Task: estimate the MACE-MPA-0+D3(BJ) (machine-learned potential) result for Na4SnO3 (Cc) (-2.4% biaxial strain in the (100) plane).
Answer: strain energy 4.603 meV/atom and average in-plane stress (σxx + σyy)/2 (tensile > 0) -1.948 GPa

Task: estimate the PET-OMat-S (machine-learned potential) result for ordered Cd0.625Zn0.375S0.125Se0.875 (#160) (-1.2% biaxial strain in the (0001) plane).
Answer: strain energy 2.128 meV/atom and average in-plane stress (σxx + σyy)/2 (tensile > 0) -1.065 GPa

Q: What does PBE give for YNbO4 (P2/c) (+1.5% biaxial strain in the (010) plane, other dimensions held)?
A: The strain energy is 6.488 meV/atom and the average in-plane stress (σxx + σyy)/2 (tensile > 0) is 5.587 GPa.

Task: estimate the PBE result for cinnabar-type cadmium(II) telluride (#152) (+1.5% biaxial strain in the (0001) plane).
Answer: strain energy 1.658 meV/atom and average in-plane stress (σxx + σyy)/2 (tensile > 0) 0.610 GPa

Task: estimate the revTPSS result for TlAl2CAs (#99) (+3% biaxial strain in the (001) plane, other dimensions held).
Answer: strain energy 16.83 meV/atom and average in-plane stress (σxx + σyy)/2 (tensile > 0) 4.165 GPa

Task: estimate the PBEsol result for Be2Zn3S3Se2 (R3m) (-2.25% biaxial strain in the (0001) plane).
Answer: strain energy 10.06 meV/atom and average in-plane stress (σxx + σyy)/2 (tensile > 0) -3.870 GPa

Task: estimate the CHGNet 0.3.0 (machine-learned potential) result for Ta2O5 (Cmmm) (+2% uniaxial strain along [010]).
Answer: strain energy 3.300 meV/atom and uniaxial stress (tension positive) 3.579 GPa

Task: estimate the PBEsol+U result for tetragonal lead(II) titanate (+2.4% biaxial strain in the (001) plane).
Answer: strain energy 10.55 meV/atom and average in-plane stress (σxx + σyy)/2 (tensile > 0) 5.836 GPa

Q: What does PET-OMat-S (machine-learned potential) give for CrVO3 (#161) (+0.5% biaxial strain in the (0001) plane)?
A: The strain energy is 0.543 meV/atom and the average in-plane stress (σxx + σyy)/2 (tensile > 0) is 1.655 GPa.

Task: estimate the PBE result for Y3TlZnP4 (P-43m) (+0.8% biaxial strain in the (001) plane).
Answer: strain energy 0.724 meV/atom and average in-plane stress (σxx + σyy)/2 (tensile > 0) 0.477 GPa

Task: estimate the PET-MAD-S 1.6 (machine-learned potential) result for TiMoN2 (#12) (+1.6% biaxial strain in the (100) plane).
Answer: strain energy 8.316 meV/atom and average in-plane stress (σxx + σyy)/2 (tensile > 0) 8.428 GPa

Task: estimate the PET-OMAD-S+D3(BJ) (machine-learned potential) result for ordered In0.25Ga0.75Te (#156) (+1.6% biaxial strain in the (0001) plane, other dimensions held).
Answer: strain energy 4.003 meV/atom and average in-plane stress (σxx + σyy)/2 (tensile > 0) 1.352 GPa

Task: estimate the MACE-MPA-0 (machine-learned potential) result for chalcopyrite cadmium germanium diarsenide (#122) (+1.5% biaxial strain in the (001) plane, other dimensions held).
Answer: strain energy 4.552 meV/atom and average in-plane stress (σxx + σyy)/2 (tensile > 0) 1.773 GPa

Q: What does PET-OMat-S (machine-learned potential) give for zinc metasilicate (ZnSiO3) (#44) (-1% biaxial strain in the (010) plane)?
A: The strain energy is 2.880 meV/atom and the average in-plane stress (σxx + σyy)/2 (tensile > 0) is -5.227 GPa.

Q: What does PBE give for rhombohedral elemental antimony (#166) (+1.5% biaxial strain in the (11-20) plane) (remark: doubtful)?
A: The strain energy is 2.699 meV/atom.

Task: estimate the PET-MAD-S 1.6 (machine-learned potential) result for In3Al2BN6 (#157) (+0.5% uniaxial strain along [0001]).
Answer: strain energy 0.326 meV/atom and uniaxial stress (tension positive) 1.726 GPa

Q: What does r²SCAN give for Li2Sr6SbAsO12 (#148) (-0.8% biaxial strain in the (11-20) plane)?
A: The strain energy is 1.114 meV/atom and the average in-plane stress (σxx + σyy)/2 (tensile > 0) is -1.675 GPa.

Task: estimate the SevenNet-l3i5+D3(BJ) (machine-learned potential) result for SiO2 (P6422) (-3.6% biaxial strain in the (11-20) plane).
Answer: strain energy 22.47 meV/atom and average in-plane stress (σxx + σyy)/2 (tensile > 0) -7.130 GPa

Task: estimate the PET-MAD-S 1.6 (machine-learned potential) result for YSc4GaN6 (#65) (+0.8% biaxial strain in the (010) plane).
Answer: strain energy 1.680 meV/atom and average in-plane stress (σxx + σyy)/2 (tensile > 0) 2.852 GPa

Task: estimate the SevenNet-0 (machine-learned potential) result for zeta-diniobium pentoxide (-0.5% uniaxial strain along [100]).
Answer: strain energy 0.178 meV/atom and uniaxial stress (tension positive) -0.898 GPa

Task: estimate the EAM (force field) result for TaWCo6 (#187) (-3% uniaxial strain along [0001]).
Answer: strain energy 9.685 meV/atom and uniaxial stress (tension positive) -8.410 GPa

Task: estimate the r²SCAN result for ZrRuN2 (#166) (+3.6% shear strain between [0001] and [1-100]).
Answer: strain energy 9.013 meV/atom and shear stress σs 7.561 GPa

Task: estimate the Stillinger-Weber (force field) result for ordered Cd0.5Hg0.5Te (#160) (+3% uniaxial strain along [0001]).
Answer: strain energy 4.978 meV/atom and uniaxial stress (tension positive) 1.592 GPa

Task: estimate the PET-OMat-S (machine-learned potential) result for CoNiAl2 (#4) (-3% uniaxial strain along [100]).
Answer: strain energy 7.581 meV/atom and uniaxial stress (tension positive) -6.620 GPa

Q: What does PET-OMat-S (machine-learned potential) give for In6As5Sb (#156) (-1.5% biaxial strain in the (11-20) plane)?
A: The strain energy is 3.937 meV/atom and the average in-plane stress (σxx + σyy)/2 (tensile > 0) is -1.390 GPa.

Q: What does MS2 give for ordered CsAl0.5Ga0.5S2 (#5) (+1.2% biaxial strain in the (001) plane)?
A: The strain energy is 0.211 meV/atom and the average in-plane stress (σxx + σyy)/2 (tensile > 0) is 0.321 GPa.

Q: What does PBE give for beta-lithium orthophosphate (-0.75% biaxial strain in the (100) plane)?
A: The strain energy is 0.638 meV/atom and the average in-plane stress (σxx + σyy)/2 (tensile > 0) is -1.002 GPa.

Q: What does EAM (force field) give for auricupride (AuCu3) (+1.5% shear strain between [110] and [001])?
A: The strain energy is 0.712 meV/atom and the shear stress σs is 1.169 GPa.

Task: estimate the MACE-MPA-0 (machine-learned potential) result for orthorhombic zinc germanium dinitride (#33) (+2% biaxial strain in the (001) plane).
Answer: strain energy 11.01 meV/atom and average in-plane stress (σxx + σyy)/2 (tensile > 0) 7.150 GPa

Task: estimate the PBE result for YSc2InN4 (#139) (-2.4% uniaxial strain along [110]).
Answer: strain energy 7.091 meV/atom and uniaxial stress (tension positive) -7.407 GPa

Q: What does SevenNet-l3i5 (machine-learned potential) give for CaBi2Pb (#123) (+0.5% uniaxial strain along [100])?
A: The strain energy is 0.016 meV/atom and the uniaxial stress (tension positive) is 0.034 GPa.

Q: What does PET-MAD-S 1.6 (machine-learned potential) give for Sr4CuCoN4 (#12) (+1% biaxial strain in the (001) plane)?
A: The strain energy is 1.498 meV/atom and the average in-plane stress (σxx + σyy)/2 (tensile > 0) is 1.304 GPa.